First-principles data

crystal; space group; system; method; result
MoTe8Ti2W; P3m1; substitutional P on the Te site (site 1 of 8), site fraction 1/24; rev-vdW-DF2; "a-axis length 3.624 Å; c lattice constant 27.71 Å; average distance from the impurity site to the 3 nearest atoms 2.426 Å; ΔV_atom/V_atom 0.276 %"
MoS8SnW2; P3m1; -; PBE+D3(BJ); "a-axis length 3.257 Å; c lattice constant 24.04 Å"